First-principles data

We ran r²SCAN+rVV10 on the (101) surface plane of In1 Sn1 [P4/mmm, #123] (remark: perhaps lowered by a distortion) and found that its specific surface energy is 0.5 J/m².
We ran r²SCAN+rVV10 on the (010) surface plane of Ge2 Ir3 Te1 [Pnma, #62] and found that its specific surface energy is 1.3 J/m².
We ran r²SCAN on the (100) surface plane of fluorite-type AuGa2 and found that its specific surface energy is 0.9 J/m².
When the (10-11) surface of Na9RhSi6O18 [R3] (another cut) is calculated with r²SCAN+rVV10 (remark: perhaps lowered by a distortion), the specific surface energy is 1.2 J/m².